Formula & Symmetry & System & Functional & Result \\
\hline
Cr$_{2}$RhO$_{6}$ & No. 65 & (100) face & r²SCAN & workfunction 6.24 eV \\
CrMn$_{4}$Si$_{2}$ & No. 129 & - & r²SCAN & ρ 6.05 g/cm³; ΔE vs. competing phases 69 meV per atom; cohesive energy E$_{c}$ 3.91 eV atom⁻¹; density of states at the Fermi energy 0.51 per eV per atom \\
Ba3Sc2O6 & R-3c & - & r²SCAN & average volume per atom 16.1 Å^3/atom \\
Li$_{2}$Mg$_{2}$Hg$_{3}$Al$_{2}$S$_{9}$ & No. 8 & - & HSE & calculated band gap E$_{g}$ 2.89 eV \\
SrZr$_{4}$C$_{3}$N$_{2}$ & No. 166 & (10-17) face & r²SCAN & surface energy 1.51 J/m^2 \\
MgPt$_{3}$ & No. 166 & (01-12) face & r2SCAN+rVV10 & surface energy 1.52 J/m^2 \\
Hf2N3H2 & C2/m & - & r2SCAN+D4 & calculated band gap E$_{g}$ 0.00 eV \\
Cs3Bi7O9Te3 & P-3 & - & r²SCAN & modulus of rigidity 8 GPa; modulus of elasticity in tension 20 GPa \\
Rb$_{9}$Cu$_{9}$W$_{2}$S$_{13}$ & No. 4 & - & r²SCAN & enthalpy of formation -0.86 eV atom⁻¹ \\
Ga$_{8}$SbAs$_{7}$ & No. 31 & - & HSE & calculated band gap E$_{g}$ 0.48 eV \\
Mn$_{10}$B$_{4}$AsP & No. 97 & - & r²SCAN & enthalpy of formation -0.36 eV atom⁻¹ \\
NbNi$_{6}$Al & No. 194 & (10-10) face, spin-unpolarized & r²SCAN & surface energy 2.51 J/m^2 \\